First-principles data

Compound, Method, Remark, DC dielectric constant
"a-Ta₂O₅-Al₂O₃-ZrO₂ (25 mol% Al₂O₃ and 14.8 mol% ZrO₂, balance Ta₂O₅)", r2SCAN meta-GGA, a learned potential made the glass, 14.1
"a-Ga₂O₃-ZnO (36.1 mol% Ga₂O₃, balance ZnO)", r2SCAN meta-GGA, a learned potential made the glass, 11.1
amorphous ZrO₂/Ta₂O₅-doped HfO₂ (12.9 mol% ZrO₂ and 7.5 mol% Ta₂O₅), r2SCAN meta-GGA, a learned potential made the glass, 20.7
amorphous Al58Sr22Hf20 oxide, r2SCAN meta-GGA, a learned potential made the glass, 10.9
a-Ge₃₄Se₄₃Te₂₃, r2SCAN meta-GGA, a learned potential made the glass, 13.1
"a-ZrO₂-La₂O₃-SiO₂ (16.4 mol% SiO₂ and 9.3 mol% La₂O₃, balance ZrO₂)", r2SCAN meta-GGA, a learned potential made the glass, 21.8
a-Hf₀.₅₄La₀.₄₆OxNy (N/(N+O) = 0.14), r2SCAN meta-GGA, a learned potential made the glass, 22.3
a-Al₀.₇₇B₀.₂₃OxNy (N/(N+O) = 0.2), r2SCAN meta-GGA, a learned potential made the glass, 7.90